We ran WC on tetragonal Ga4GeSb2Te [I-42m, tetragonal] (remark: doubtful: it includes the strain energy of another functional's geometry) and found that its E_f is -0.14 eV/atom. When triclinic TiNbSi4 [P-1, triclinic] is calculated with MACE-MPA-0 (machine-learned potential), the E_f is -0.52 eV/atom. We ran DFT-PBEsol on trigonal MgCd2HgS4 [P3m1, trigonal] and found that its E_f is -0.73 eV/atom. When rhombohedral SbAsP6 [R3, rhombohedral] is calculated with DFT-PBEsol, the E_f is 0.08 eV/atom. When tetragonal CsMg4P3 [P4/mmm, tetragonal] is calculated with MACE-MPA-0 (machine-learned potential), the E_f is -0.66 eV/atom. When tetragonal LiBa4CuC2O10 [I-42m, tetragonal] is calculated with r2SCAN+D3(BJ) (remark: doubtful: it includes the strain energy of another functional's geometry), the E_f is -2.37 eV/atom. When rhombohedral Nb3C2 [R-3c, rhombohedral] is calculated with DFT (r2SCAN), the E_f is -0.66 eV/atom. When Sb2Se [P4/nmm] is calculated with rVV10, the E_f is 0.13 eV/atom. We ran optB88-vdW on cubic ScAgPdIn [F-43m, cubic] and found that its E_f is -0.56 eV/atom. We ran SevenNet-l3i5 (machine-learned potential) on rhombohedral Pd3Co2CuIn6 [R-3, rhombohedral] and found that its E_f is -0.11 eV/atom. We ran MACE-MPA-0 (machine-learned potential) on cubic HfRhCuAl [F-43m, cubic] and found that its E_f is -0.65 eV/atom. We ran DFT (r2SCAN) on orthorhombic IrNiGe2 [Pmc21, orthorhombic] and found that its E_f is -0.31 eV/atom. We ran DFT-PBEsol on MgHg3Se3Te [Pmm2] and found that its E_f is -0.43 eV/atom. When hexagonal V4InAlC2 [P-6m2, hexagonal] is calculated with DFT (r2SCAN), the E_f is -0.53 eV/atom. When NbWMo2Si8 [Pmmm] is calculated with PET-OMat-S (machine-learned potential), the E_f is -0.44 eV/atom. We ran DFT-PBEsol on TaMoCuPt [Pmmm] and found that its E_f is -0.20 eV/atom.